Task: estimate the rev-vdW-DF2//r2SCAN+rVV10 result for the reaction C8H11O2Si* + H2 → C8H12O2Si + H* at a full inhibitor layer of trimethoxy(phenyl)silane (bound by SiPh(OMe)3 → SiC8H11O2* + CH3O*; 1.1 per nm²) on clean (100) surface of TiN (1.78 nm² surface unit cell) (remark: r2SCAN+rVV10 missed its lab check on layers' densities and losses; other bonds change too).
Answer: energy of the separated products relative to the separated reactants 2.19 eV

Q: What does optB88-vdW//r2SCAN+rVV10 give for the reaction N-H* + MoOCl4 → N-MoOCl3* + HCl on Si(100)-(2×1) with one Si–NH2 and one Si–H per dimer and all Si–NH2 sites along the same edge of the row (1.18 nm² surface unit cell) (remark: not checked against measurements)?
A: The energy of the separated products relative to the separated reactants is -0.47 eV.

Q: What does HSE06-D3(BJ)//r2SCAN+rVV10 give for the reaction O-H* + MoO2Cl2 → O-MoO2Cl* + HCl at a full inhibitor layer of bis(dimethylamino)dimethylsilane (bound by SiMe2(NMe2)2 + H* → SiC4H12N* + C2H7N; 2.0 per nm²) on amorphous MoO3 with 4.1 OH per nm² (a model of molybdenum's native oxide) (1.46 nm² cell) (remark: not checked against measurements; one patch of a glass that a learned potential made)?
A: The reaction energy with the products still adsorbed, referenced to the separated reactants is -0.39 eV and the energy of the separated products relative to the separated reactants is -0.08 eV.

Task: estimate the r2SCAN+rVV10 result for the reaction Ta(NtBu)(NMe2)3 → Ta(NtBu)(NMe2)2* + NMe2* (Ta(NtBu)(NMe2)3 = (tert-butylimido)tris(dimethylamido)tantalum) on clean Cu(111) (1.48 nm² surface unit cell) (remark: not checked against measurements).
Answer: E(adsorbed products) − E(separated reactants), with the surface annealed -1.89 eV

Q: What does r2SCAN+rVV10 give for the reaction Hf(NO3)4 → Hf(NO3)3* + NO3* on wz-CoO(0001) with 5.7 bridging OH nm⁻², as a model of the native oxide on cobalt (1.40 nm² surface unit cell) (remark: not checked against measurements)?
A: The reaction energy with the products still adsorbed, referenced to the separated reactants is -3.25 eV.

Task: estimate the HSE06-D3(BJ)//r2SCAN+rVV10 result for the reaction Ru(EtCp)2 → C14H17Ru* + H* (by C-H scission, and then H2O leaves to the gas; Ru(EtCp)2 = bis(ethylcyclopentadienyl)ruthenium) at a full inhibitor layer of 3-hexyne (bound by hexyne + H* → C6H11*; 2.8 per nm²) on Cu2O(100) surface bearing 5.6 bridging OH groups per nm², representing the native oxide of copper (1.43 nm² surface unit cell) (remark: not checked against measurements).
Answer: reaction energy with the products still adsorbed, referenced to the separated reactants 1.42 eV and energy of the separated products relative to the separated reactants 1.16 eV

Q: What does rev-vdW-DF2//r2SCAN+rVV10 give for the reaction MoO2Cl2 → MoO2Cl* + Cl* at a full inhibitor layer of aniline (bound by aniline + OH* → C6H6N* + H2O; 3.3 per nm²), less one molecule per cell, on La2O3(0001) (hexagonal, hydroxylated, 10.0 OH/nm²) (1.20 nm² surface unit cell) (remark: not checked against measurements; the slab has a lower form; the surface has many forms, and lower ones may exist)?
A: The reaction energy with the products still adsorbed, referenced to the separated reactants is -1.31 eV.

Task: estimate the rev-vdW-DF2//r2SCAN+rVV10 result for the reaction [O]* + MoF6 → F* + [O]MoF5* at a full inhibitor layer of acetic acid (bound by AcOH → C2H3O* + O* + ½ H2; 3.9 per nm²) on clean Mo(110) (1.54 nm² surface unit cell) (remark: not checked against measurements; other bonds change too).
Answer: reaction energy with the products still adsorbed, referenced to the separated reactants -1.47 eV

Q: What does HSE06-D3(BJ)//r2SCAN+rVV10 give for the reaction C8H18O3P* + H2O → OctPO3H2 + OH* at a full inhibitor layer of octylphosphonic acid (bound by OctPO3H2 + OH* → PC8H17O3* + H* + H2O; 5.0 per nm²) on amorphous HfO2 with 6.7 OH/nm² (1.19 nm² surface unit cell) (remark: r2SCAN+rVV10 missed its lab check on layers' densities and losses; one patch of a glass that a learned potential made; other bonds change too)?
A: The reaction energy with the products still adsorbed, referenced to the separated reactants is 0.41 eV, the energy of the separated products relative to the separated reactants is 1.80 eV and the energy required to desorb the gaseous product is 1.40 eV.

Q: What does optB88-vdW//r2SCAN+rVV10 give for the reaction C5H15N2Si* → CH3* + C4H12N2Si* at a full inhibitor layer of tris(dimethylamino)(methyl)silane (bound by SiMe(NMe2)3 → SiC5H15N2* + C2H6N*; 1.3 per nm²) on clean W(110) (1.48 nm² surface unit cell) (remark: r2SCAN+rVV10 missed its lab check on layers' densities and losses; the products may lie far above their lowest places)?
A: The E_rxn, adsorbed final state is 1.06 eV.

Task: estimate the r2SCAN+rVV10 result for the reaction Hf(NMe2)4 → C8H23HfN4* + H* (by C-H scission; Hf(NMe2)4 = tetrakis(dimethylamido)hafnium) on Ru(0001) slab carrying a complete H adlayer in the fcc hollows (1.01 nm² surface unit cell) (remark: not checked against measurements).
Answer: reaction energy with the products still adsorbed, referenced to the separated reactants -0.44 eV

Task: estimate the HSE06-D3(BJ)//r2SCAN+rVV10 result for the reaction Ge-H* + MoOCl4 → Ge-Cl* + MoHOCl3 on Ge(100)-(2×1), with one H on each dimer atom (1.28 nm² cell) (remark: not checked against measurements).
Answer: reaction energy with the products still adsorbed, referenced to the separated reactants -0.84 eV, energy of the separated products relative to the separated reactants -0.28 eV and energy required to desorb the gaseous product 0.57 eV

Task: estimate the RPBE//r2SCAN+rVV10 result for the reaction Hf(MeCp)2Me2 → C14H19Hf* + H* (by C-H scission; Hf(MeCp)2Me2 = dimethylbis(methylcyclopentadienyl)hafnium) on clean Co(0001) (1.47 nm² surface unit cell) (remark: not checked against measurements).
Answer: E(adsorbed products) − E(separated reactants), with the surface annealed 1.59 eV

Q: What does r2SCAN+rVV10 give for the reaction Mo(CO)2(NO)* + H2 → Mo(CO)(NO)(H2)* + CO on amorphous WO3 with 4.1 OH per nm² (a model of tungsten's native oxide), carrying the product of O-H* + Mo(MeCp)(CO)2(NO) → O-Mo(CO)2(NO)* + MeCpH (1.46 nm² surface unit cell) (remark: not checked against measurements; one patch of a glass that a learned potential made; the precursor's own reaction is doubtful)?
A: The reaction energy with the products still adsorbed, referenced to the separated reactants is 1.02 eV, the energy of the separated products relative to the separated reactants is 1.23 eV and the energy required to desorb the gaseous product is 0.20 eV.

Q: What does ωB97M-V//r2SCAN+rVV10 give for the reaction C6H6N* + H2 → aniline + H* at a full inhibitor layer of aniline (bound by aniline → C6H6N* + H*; 1.4 per nm²) on dried a-SiO2 substrate with strained Si exposed at the surface and free OH at 1.4 groups/nm² (1.45 nm² surface unit cell) (remark: r2SCAN+rVV10 missed its lab check on layers' densities and losses; one patch of a glass that a learned potential made; the slab has a lower form)?
A: The reaction energy with the products still adsorbed, referenced to the separated reactants is 0.58 eV, the energy of the separated products relative to the separated reactants is 1.19 eV, the overall reaction energy, separated reactants to separated products (annealed surface) is 0.94 eV and the energy required to desorb the gaseous product is 0.61 eV.

Q: What does rev-vdW-DF2//r2SCAN+rVV10 give for the reaction Mo(NtBu)2(NMe2)* + H2 → MoH(NtBu)(NHtBu)(NMe2)* on β-Si3N4(0001) with 6.0 OH and 6.0 NH per nm², carrying the product of O-H* + Mo(NtBu)2(NMe2)2 → O-Mo(NtBu)2(NMe2)* + HNMe2 (1.50 nm² surface unit cell) (remark: not checked against measurements; the precursor's own reaction is doubtful; the slab has a lower form)?
A: The reaction energy with the products still adsorbed, referenced to the separated reactants is 0.07 eV.